Within optB88-vdW//rev-vdW-DF2, the reaction Ti(CH3)2* + H* → Ti(CH3)* + CH4* on Si/Ti-terminated Ti5Si3(0001) (remark: the same calculation in rev-vdW-DF2 missed its lab check; the program warned about an electronic state; only an estimate, as no saddle converged) is found to have an activation barrier from the separately adsorbed reactants of 1.92 eV.